DFT results

1. Mn substituting for Ni at the (101) twin boundary in MnP-type NiSi, one solute atom per 1.01 nm²: PBEsol (remark: not checked against measurements) E_seg at the most stable segregation site, relative to a substitutional site in bulk NiSi (negative if bound) 0.69 eV